LuCd₂ (P6/mmm), (101̄1) single crystal, in-plane transport perpendicular to [1̄21̄0], fully diffuse surface scattering (p = 0) by PBEsol + a Boltzmann size-effect model (remark: not checked against measurements; its bulk resistivity comes from a calculation that missed its lab check; the phonons aren't converged; the lattice has imaginary phonons at 295 K in one or more functionals) → resistivity of a 5 nm wide square wire at 295 K 41.6 μΩ-cm, resistivity of a 10 nm wide square wire at 295 K 28.3 μΩ-cm, resistivity of a 20 nm wide square wire at 295 K 21.8 μΩ-cm
(001) slab in vacuum with 4 cation layers cleaved from bulk θ-Al₂O₃ (space group C2/m), indexing cell: 11.8 × 2.9 × 5.6 Å, adsorbates: none by one-shot HSE06 on r2SCAN+rVV10 orbitals and geometries (remark: not checked against measurements; it may have no barrier to the lower form; only metastable) → surface formation energy (mean of both faces) 2.4 J/m^2, energy relative to the bulk α (corundum, R-3c) phase 680.0 meV per cation
free-standing (001) slab of tetragonal (P42/nmc) Hf₀.₅Zr₀.₅O₂ with 8 cation layers, Miller indices referred to a 3.6 × 3.6 × 5.2 Å cell, alternating Hf and Zr planes, 2 O each replaced by 2 F per surface per 26 Å² cell by HSE06 on r2SCAN+rVV10 geometries (remark: not checked against measurements) → E(parent bulk) − E(monoclinic P21/c bulk) 124.3 meV per cation
Ga–N bond cleavage by aqueous HF in [Ga(OH)₃–NH₂]⁻ (a cluster model of GaN in alkaline solution), 3 extra explicit H2O, [etchant] = 1 M, incoming ligand coordinates to the metal first by r2SCAN-D4/SMD//B3LYP-D4 (remark: this method missed its lab check; the change with temperature is unreliable; the metal has fewer neighbors than in many solids, so may react far more easily than its film; the metal may hold too few waters; ωB97M-V's barriers on metals are below measured ones) → log₁₀(k_TST/s⁻¹) per bond (80 °C, [etchant] = 1 M) 9.8
gaseous Ti(OMe)4(OH2), name: aquatetramethoxotitanium by binary-encounter-Bethe (BEB) theory on Hartree-Fock orbitals with an ωB97M-V threshold (remark: not checked against measurements; Hartree-Fock's electronic state may differ from DFT's) → electron-impact total ionization cross section (TICS) at 10 eV 0.0454 Å², electron-impact total ionization cross section (TICS) at 12 eV 0.290 Å², electron-impact total ionization cross section (TICS) at 15 eV 1.84 Å², electron-impact total ionization cross section (TICS) at 20 eV 5.84 Å², electron-impact total ionization cross section (TICS) at 30 eV 13.0 Å², electron-impact total ionization cross section (TICS) at 50 eV 19.8 Å²
exit-channel complex of the gas-phase AlH(CH₃)₂ + O → Al(CH₃)₂ + OH abstraction, multiplicity = 3 by PBE0-D3(BJ)//ωB97X-D3(BJ) (remark: not checked against measurements) → H − H(separated reactants) at 298 K -291.9 kJ mol⁻¹
low-density amorphous InGaZnO₄ (4.75 g/cm³), In atom (bonded to 5 O; 2.55 Å from the defect) at interstitial H (charge +1; as a hydroxyl; nearest metals Zn at 2.5 Å, In at 2.6 Å, Ga at 2.6 Å, Zn at 2.6 Å and Zn at 2.8 Å) by LAK on r2SCAN geometries (remark: such values missed their lab check, which had only other elements; a learned potential made the glass; includes a lasting rearrangement of the glass) → quadrupole coupling constant C_Q of ¹¹⁵In 175 MHz
adsorbate-free buckled-dimer Si(100)-p(2×2) surface, one impact of a neutral 25 eV Ar atom, incident along the normal, on a line that passes 1.31 Å from Si 0.7 Å below the top and 0.90 Å from Si 1.4 Å below the top, slab at 0 K, depths below the host's highest atom, negative above it by r2SCAN molecular dynamics (remark: one trajectory, not a mean) → depth z of the projectile 1.2 fs into the simulation -2.82 Å, depth z of the projectile 7.1 fs into the simulation -2.17 Å, depth z of the projectile 13 fs into the simulation -1.52 Å, depth z of the projectile 19.1 fs into the simulation -0.87 Å, depth z of the projectile 25.9 fs into the simulation -0.24 Å, depth z of the projectile 27.5 fs into the simulation -0.11 Å